Simulation summary

| crystal | theory | remark | result | lab value |
|---|---|---|---|---|
| CuZn(110) on Si2N2O(110) (sinoite structure) | r²SCAN+rVV10 | - | interface spacing 1.81 Å | - |
| palladium(100) on a Cu2CdSnTe4(001) substrate | r²SCAN+rVV10 with HSE06 band edges | this method failed a lab check: a barrier's change between two metals on one substrate | E_c − E_F at the interface 0.34 eV; E_F − E_v at the interface 0.17 eV | - |
| zinc tin phosphide (110) grown on AlGaAs2(112) [zincblende (110)], lattice match 3 | r²SCAN+rVV10 | - | reversible work per unit area to separate the interface into two free surfaces 1.88 J m⁻²; min. cross-interface atomic distance 2.35 Å; interface dipole 0.06 eV | - |
| YAg/indium phosphide (100) | r²SCAN | - | interfacial energy -1.67 J m⁻² | - |
| RbDyO2(0001)/silver cobalt oxide (0001) heterointerface | r²SCAN+rVV10 with HSE06 band edges | 4f levels left out | valence band offset (RbDyO2 relative to AgCoO2) -1.63 eV; conduction band offset (RbDyO2 relative to AgCoO2) 0.61 eV | - |
| CuAu(101)/α-cristobalite-structured silica(001) | r²SCAN+rVV10 | - | interface spacing 1.10 Å | - |
| GaP0.875As0.125–aluminum phosphide heterointerface, coherently strained to (001)-oriented GaAs | HSE06 with spin–orbit coupling | - | conduction band offset (AlP relative to GaP0.875As0.125) -0.402 eV; valence band offset (GaP0.875As0.125 relative to AlP) 0.673 eV; calculated band gap of GaP0.875As0.125 1.615 eV; calculated band gap of AlP 1.886 eV | - |
| nickel ferrite (101) [spinel (111)]/4H silicon carbide (10-10) heterointerface | r²SCAN+rVV10 with HSE06 band edges | - | valence band offset (NiFe2O4 relative to SiC) -0.40 eV; conduction band offset (NiFe2O4 relative to SiC) -1.02 eV | - |
| Cd0.5625Hg0.4375Se–MgTe0.3125Se0.6875 heterointerface, coherently strained to (110)-oriented GaSb | HSE06 with spin–orbit coupling | - | conduction band offset (MgTe0.3125Se0.6875 relative to Cd0.5625Hg0.4375Se) 1.742 eV; valence band offset (Cd0.5625Hg0.4375Se relative to MgTe0.3125Se0.6875) 0.469 eV; calculated band gap of Cd0.5625Hg0.4375Se 0.612 eV; calculated band gap of MgTe0.3125Se0.6875 2.824 eV | - |
| crystalline NiW on amorphous HfO2 with 7 O/nm² between them | r²SCAN with HSE06 band edges | a learned potential made the glass; doubtful | E_F − E_v at the interface 3.221 eV | - |
| In0.375Ga0.625As0.875P0.125–gallium arsenide heterointerface, coherently strained to (110)-oriented GaAs | HSE06 with spin–orbit coupling | - | conduction band offset (GaAs relative to In0.375Ga0.625As0.875P0.125) 0.170 eV; valence band offset (In0.375Ga0.625As0.875P0.125 relative to GaAs) 0.134 eV; calculated band gap of In0.375Ga0.625As0.875P0.125 1.001 eV; calculated band gap of GaAs 1.304 eV | - |
| Sn(100) on ZrO2(111) (baddeleyite structure) | r²SCAN+rVV10 with HSE06 band edges | - | E_c − E_F at the interface 1.23 eV | - |
| WTeSe/MgAl2Se4 bilayer | r²SCAN+rVV10 | - | E_bind 14.33 meV/Å^2; interlayer separation 3.563 Å; interface dipole 0.081 eV | - |
| titanium disulfide (0001) grown on RbTbS2(0001) | r²SCAN+rVV10 | - | work per unit area to separate the interface into two free surfaces 0.45 J m⁻²; smallest cross-interface atomic separation 3.21 Å; interface dipole 3.99 eV | - |
| film of largely disordered AgNi on a-HfO2 | r²SCAN | a learned potential made the glass; this method failed its lab check | effective gate work function φ_m,eff 4.170 eV | - |
| titanium aluminum carbide 312/AlGaN2(0001) | r²SCAN | - | interfacial energy -2.27 J m⁻² | - |
| strontium titanate–PbSn0.5Zr0.5O3 heterointerface, coherently strained to (001)-oriented KTaO3 | a dielectric-dependent hybrid with spin–orbit coupling | - | valence band offset (SrTiO3 relative to PbSn0.5Zr0.5O3) -0.360 eV; calculated band gap of SrTiO3 3.371 eV; calculated band gap of PbSn0.5Zr0.5O3 3.101 eV | - |
| hafnium trisulfide/indium monoselenide bilayer | HSE06 with r²SCAN's spin-orbit shift | - | calculated band gap of InSe 2.388 eV; calculated band gap of HfS3 1.937 eV | - |
| beryllium telluride (110)/cubic zinc sulfide (110) heterointerface | r²SCAN+rVV10 | - | valence band offset (BeTe relative to ZnS) 1.56 eV | - |
| ditungsten carbide (101) on a CaZn2As2(0001) substrate | r²SCAN+rVV10 with HSE06 band edges | this method failed a lab check: a barrier's change between two metals on one substrate | E_c − E_F at the interface 0.83 eV; E_F − E_v at the interface 0.38 eV | - |
| niobium disilicide (0001) on an arsenic triselenide (010) substrate | r²SCAN+rVV10 with HSE06 band edges | this method failed a lab check: a barrier's change between two metals on one substrate | E_c − E_F at the interface 1.10 eV; E_F − E_v at the interface 0.86 eV | - |
| TaIr3(100) grown on BaMoO3(100) | r²SCAN+rVV10 | - | work per unit area to separate the interface into two free surfaces 4.23 J m⁻²; smallest cross-interface atomic separation 2.06 Å; work function of TaIr3 minus that of BaMoO3 1.74 eV | - |
| LaPt5/germanium(110) | r²SCAN | - | interfacial energy 0.06 J m⁻² | - |
| gallium nitride with an a-HfSiO4 overlayer | dielectric-dependent PBE0 | a learned potential made the glass | calculated energy gap of the insulator 7.560 eV | - |
| cadmium silicon arsenide (110) grown on silver indium sulfide (110), lattice match 3 | r²SCAN+rVV10 | - | reversible work per unit area to separate the interface into two free surfaces 0.78 J m⁻²; min. cross-interface atomic distance 2.13 Å; interface dipole -0.40 eV | - |
| gallium arsenide (110)/zinc tin phosphide (110) heterointerface | HSE06 | not checked against measurements | valence band offset (GaAs relative to ZnSnP2) 0.32 eV; conduction band offset (GaAs relative to ZnSnP2) -0.06 eV | the interface of GaAs with ZnSnP2: valence band offset = 0.13 eV (GaAs's edge is the higher, staggered gaps), conduction band offset = 0.03 eV (in size, staggered gaps) |
| 4H-SiC with an a-Hf0.9Y0.1O1.95 overlayer | r²SCAN | a learned potential made the glass | density of the dielectric 8.477 g cm⁻³; high-frequency dielectric constant of the insulator 4.051 | - |
| tungsten mononitride (10-10) grown on rhombohedral copper aluminum oxide (01-12) | r²SCAN+rVV10 | - | smallest cross-interface atomic separation 2.00 Å; interface dipole 0.89 eV | - |
| Fm-3m Co2MnGa(111) on Fm-3m Pb(111) | r²SCAN+rVV10 | - | work per unit area to separate the interface into two free surfaces 2.58 J m⁻²; smallest cross-interface atomic separation 2.57 Å; work function of Co2MnGa minus that of Pb 0.61 eV | - |
| 4H-SiC with an a-Nb0.8Ti0.2O2.06N0.23 overlayer | r²SCAN with hybrid band edges | a learned potential made the glass | valence-band offset ΔE_v (barrier for holes) 1.671 eV | - |
| tungsten disilicide (101) grown on SrN6(011) | r²SCAN+rVV10 | this method failed a lab check: work of separation | work per unit area to separate the interface into two free surfaces 0.29 J m⁻² | - |
| hafnium nitride (100) grown on Si2CN4(100) | r²SCAN+rVV10 | this method failed a lab check: work of separation | work per unit area to separate the interface into two free surfaces 1.93 J m⁻² | - |